r²SCAN+rVV10 predicts that RhBa₆Te₂I₃ [C2/m, #12] has a shortest Ba–Rh bond length of 2.99 Å, a shortest Ba–Te bond length of 3.44 Å and a shortest Ba–I bond length of 3.55 Å.

r2SCAN meta-GGA predicts that CaAu12 [I4/mmm] has a distance between nearest gold atoms of 2.76 Å and a shortest Ca–Au bond length of 3.22 Å.

r²SCAN+U+rVV10 gives MnPbTlCl₅ [C2/c, #15] a shortest Mn–Cl bond length of 2.37 Å, a shortest Pb–Cl bond length of 2.78 Å and a shortest Tl–Cl bond length of 3.02 Å.

r2SCAN meta-GGA gives ZnPd₃La₂P₄ [P-4m2, #115] a shortest Pd–P bond length of 2.42 Å, a shortest Zn–P bond length of 2.53 Å and a shortest La–P bond length of 3.18 Å.

r²SCAN+rVV10 predicts that Ba2SiS4 [Ama2] has a shortest Si–S bond length of 2.13 Å and a shortest Ba–S bond length of 2.97 Å.

r²SCAN+rVV10 gives C₁₄H₁₄N₂S₃ [P-1, #2] a shortest H–N bond length of 1.03 Å, a shortest C–H bond length of 1.08 Å, a shortest C–N bond length of 1.30 Å, a distance between nearest carbon atoms of 1.37 Å and a shortest C–S bond length of 1.66 Å.

r2SCAN meta-GGA gives filled skutterudite GaCo₄Sb₁₂ a shortest Co–Sb bond length of 2.54 Å and a shortest Ga–Sb bond length of 3.36 Å.

r2SCAN meta-GGA gives AgRbCsF₄ [Cmcm, #63] a shortest Ag–F bond length of 2.13 Å, a shortest Cs–F bond length of 2.88 Å and a shortest Rb–F bond length of 2.88 Å.

r2SCAN meta-GGA gives NaIrTl2H6 [P-3m1] a shortest Ir–H bond length of 1.67 Å, a shortest Na–H bond length of 2.39 Å and a shortest Tl–H bond length of 2.74 Å.

r2SCAN meta-GGA predicts that ScGdLi₂F₈ [I-4, #82] has a shortest Li–F bond length of 1.87 Å, a shortest Sc–F bond length of 2.10 Å and a shortest Gd–F bond length of 2.27 Å.

r2SCAN meta-GGA gives Ca₄N₂Te [Cmcm, #63] a shortest Ca–N bond length of 2.38 Å and a shortest Ca–Te bond length of 3.03 Å.

r2SCAN meta-GGA predicts that Fe₆Ti₅Zr [Cmmm, #65] has a shortest Ti–Fe bond length of 2.53 Å and a shortest Zr–Fe bond length of 2.61 Å.

r2SCAN meta-GGA gives Rh₃ScLa₂Sb₄ [P-4m2, #115] a shortest Rh–Sb bond length of 2.61 Å, a shortest Sc–Sb bond length of 2.81 Å and a shortest La–Sb bond length of 3.46 Å.

r2SCAN meta-GGA gives La₂SiC [P1, #1] a distance between nearest carbon atoms of 1.31 Å, a shortest La–C bond length of 2.64 Å and a shortest La–Si bond length of 2.95 Å.

r2SCAN meta-GGA predicts that Ca3Cu2Al2 [Pbcm] has a shortest Cu–Al bond length of 2.53 Å, a shortest Ca–Cu bond length of 2.95 Å and a shortest Ca–Al bond length of 3.03 Å.

r2SCAN meta-GGA predicts that NbHfSi [I4/mmm, #139] has a distance between nearest niobium atoms of 2.69 Å and a shortest Hf–Si bond length of 2.74 Å.